Calculated properties

With PBEsol, we obtain for LiCaP (P-62m) (+2% biaxial strain in the (0001) plane, other dimensions held) a harmonic average of the effective mass of holes over crystal directions of 0.319 mₑ, an energy relative to the unstrained structure of 5.054 meV per atom and a ⟨σ∥⟩ (tension positive) of 2.231 GPa. With PBEsol, we obtain for Ge1 O8 Si1 Sn2 (C2) (-0.75% isotropic strain within the (100) plane) (remark: doubtful) a harmonic average of the effective mass of holes over crystal directions of 6.088 mₑ. Calculations on Al2 As1 Sb1 (R3m) with PBE yield a harmonic average of the effective mass of holes over crystal directions of 0.178 mₑ. With GFN1-xTB (tight binding), we obtain for wurtzite BP (-0.5% isotropic strain within the (0001) plane) a harmonic average of the effective mass of holes over crystal directions of 0.297 mₑ, an energy relative to the unstrained structure of 0.810 meV per atom and a ⟨σ∥⟩ (tension positive) of -2.172 GPa.